Crystal, Space group, System, Theory, Result
BiPbRh, "Ima2, no. 46", "(010) slab, 6.7 Å film", PBEsol, work function φ 3.9 eV
ordered In0.5Ga0.5P, "R3m, no. 160", "Ge_P (next to 1 Ga and 3 In), 25% Ge", HSEsol, computed highest occupied to lowest unoccupied eigenvalue gap 0.000 eV
Pt2SSe2Te, "Pm, no. 6", -, PBE+D3(BJ), mass density 9.589 g/cm^3; nearest-neighbor distance averaged over all atoms 2.491 Å; mean interatomic distance between tellurium and its 3 nearest neighbouring atoms 2.657 Å; mean interatomic distance between sulfur and its 3 nearest neighbouring atoms 2.421 Å
rutile WO2, P42/mnm, "(110) surface, 14.0 Å film", r2SCAN, N(E) within ~0.2 eV of EF 0.336 states/eV per atom
cristobalite-type BO4P, "I-4, no. 82", "neutral V_B, 48-atom cell", r2SCAN, mean radial displacement of the defect's first coordination shell (positive outward) 0.131 Å; displacement d_max of the most displaced host atom 0.210 Å
SrAg4Sb2, R-3m, -, PBEsol, N(E) within ~0.4 eV of EF 0.175 states/eV per atom
GeSiTi, "Fdd2, no. 43", -, SCAN, N(E) within ~0.4 eV of EF 0.339 states/eV per atom
AlB3N3P, Cm, "(010) surface, 5.6 Å film", PBEsol, ionisation energy 5.4 eV